Calculated properties

| crystal | case | functional | remark | La segregation energy with respect to the middle of the slab (negative values favour segregation) [eV per La] |
|---|---|---|---|---|
| free-standing HfO2 slab (parent phase: monoclinic P21/c, orientation: (-111), cation layers: 6) | with 2 H2O taken up on each face, doped with 2 La for Hf and 1 O vacancy per 44 Å² cell, dopants in the outermost cation layer | PBEsol on r2SCAN+rVV10 geometries | the same calculation in r2SCAN+rVV10 missed its lab check; includes a lasting rearrangement of the host | -1.135 |